1. amorphous SiO2 on amorphous InGaZnO4 (model 2), Ga atom (bonded to 3 O at 1.80 to 1.83 Å and 1 F at 1.86 Å; bonded to the added F; 3.6 Å into the amorphous InGaZnO4 from the interface) at an O vacancy with added 2 F (charge 0; 2.9 Å into the amorphous InGaZnO4 from the interface) in a stack: PBEsol ΔSCF on HSE06 geometries (remark: atoms' shifts narrowly missed their lab check; one small model of the interface; includes a wider rearrangement of the stack) E_B(Ga 2p, with defect) − E_B(Ga 2p, same atom without defect) 0.39 eV, initial-state contribution to the Ga 2p core-level shift relative to the same atom without the defect 0.26 eV, screening part of the defect-induced Ga 2p core-level shift (same atom, with vs. without the defect) 0.13 eV